Computed values

Task: estimate the HSE06 result for Ni2GeO4 [Fd-3m].
Answer: computed bandgap 3.9 eV